Calculated properties

AM05 predicts that Br6 Ca1 Rb1 Sb1 (P-31c) has an energy relative to the P312 order of -0.381 meV/atom. LDA gives Cu1 I1 O6 Sr1 (P-31m) (remark: doubtful: it includes the strain energy of another functional's geometry) an energy relative to the P312 order of 203.0 meV/atom.